Calculated properties

Within HSE06, CaSnSSe (Pmm2, no. 25) is found to have a theoretical density of 4.355 g/cm3, a ⟨dNN⟩ of 2.841 Å, an a of 4.142 Å, a cell length b of 5.885 Å, a lattice constant c of 4.220 Å and an average distance from the Ca site to its 6 nearest neighbors of 2.954 Å.
ordered Hg0.5Cd0.5Se (R3m, no. 160) was studied in TASK, where its calculated minimum vertical band gap equals 0.504 eV.
Within PET-OMat-S (machine-learned potential), Mn4Co4BiSb3 (P-43m, no. 215) is found to have an incompressibility of 113 GPa.
SrCaSn2O6 (Pmc21) was studied in PBEsol (remark: without LO-TO splitting), where its highest optical phonon frequency at Γ equals 704 cm^-1.
ordered Hf0.75Zr0.25 (Pmm2, no. 25) was studied in PBEsol, where its bulk resistivity at room temperature equals 36.4 μΩ-cm.
Within r2SCAN, ThO2 (Fm-3m) (at 3 GPa) is found to have a calculated minimum vertical band gap of 5.020 eV. Measurements on ThO2 (Fm-3m) at ambient pressure find a band gap of 5.5 eV (approximate).
Pd3Se2 (R32, no. 155) was studied in MACE-MPA-0 (machine-learned potential), where its C44 equals 14.14 GPa, its Poisson's ratio (Voigt–Reuss–Hill average) equals 0.367, its longitudinal wave velocity of the polycrystalline aggregate equals 3.317 km/s, its vt (polycrystal) equals 1.520 km/s and its elastic Debye temperature θD equals 189.7 K.
Within PBEsol, CaIrCu (Imma, no. 74) (on the lattice of CaIrPd) is found to have a λep of 0.632 and an electronic MFP λe (T = 300 K) of 4.538 nm.